formula & space group & method & volume [Å^3/atom] \\
\hline
Ti6MoIr5 & Cmmm & r2SCAN & 14.9 \\
Co2HO6Te & P1, triclinic & r2SCAN+U & 10.7 \\
Br4Tl & C2/m, monoclinic & r2SCAN+rVV10 & 37.8 \\
Sc5Ga3 & C2/m & r2SCAN & 20.9 \\
CrFe2Se4 & P-1, triclinic & r2SCAN & 19.7 \\
Ir5Ga & Cmmm & r2SCAN & 14.2 \\
Cs2UTeI5 & I4mm & r2SCAN+U & 47.3 \\
AgAlBr2Cl2 & P1, triclinic & r2SCAN+rVV10 & 28.8 \\
Ag4Si2Y & Cmmm, orthorhombic & r2SCAN & 18.1 \\
MgTaMn4 & F-43m & r2SCAN & 14.2 \\
CrRh2 & P6_3/mmc, hexagonal & r2SCAN & 13.5 \\
Ni13Ir3 & Amm2 & r2SCAN & 11.4 \\
C14H12ClCuN2O4 & C2/c, monoclinic & r2SCAN+rVV10 & 9.7 \\
Ga2Rh5Sb & Pbam, orthorhombic & r2SCAN & 14.7 \\
Au8MgPd2 & Immm, orthorhombic & r2SCAN & 17.6 \\
BN2Zr4 & Cmcm, orthorhombic & r2SCAN & 14.3 \\
NpO12Tl2W3 & R-3m, rhombohedral & r2SCAN+U & 16.5 \\
C14H11Br2N3O2 & P-1, triclinic & r2SCAN+rVV10 & 11.5 \\
KLa2S3 & P63/mmc & r2SCAN+rVV10 & 27.4 \\
Ba3Np2O7 & I4/mmm, tetragonal & r2SCAN+U & 18.4 \\
SrBi4Fe4TiO15 & Cm & r2SCAN+U & 13.5 \\
CuMgP & P6_3mc, hexagonal & r2SCAN & 14.8 \\
BFrO8P2Zn & P-1, triclinic & r2SCAN & 14.8 \\
LaPd7 & Fm-3m, cubic & r2SCAN & 16.6 \\